Computed values

crystal, symmetry, case, method, remark, specific surface energy [J m⁻²]
orthorhombic Sn₂InCuCo₃Nb₃, Imm2, "(031) slab, no spin", r2SCAN, may be polar, 2.03
tetragonal NbTe₄, P4/mcc, (110) slab, r2SCAN+rVV10, -, 0.32
CuAs2O4, P42/mbc, (210) surface, r2SCAN+U+rVV10, -, 0.37
hexagonal Zr₁₉Te₂₀, P6₃/mmc, (0001) slab, r2SCAN, -, 0.07
monoclinic TiLi₂O₃, -, (133̄) slab, r2SCAN, -, 0.86
monoclinic ZrAgRbTe₂S, P2₁/m, (210) slab, r2SCAN, -, 0.32
TiW4C5, P63/mmc, (10-13) surface, r2SCAN, -, 3.61
triclinic Al₄CuNa₃O₈, P1, (110) slab, r2SCAN, may be polar, 1.24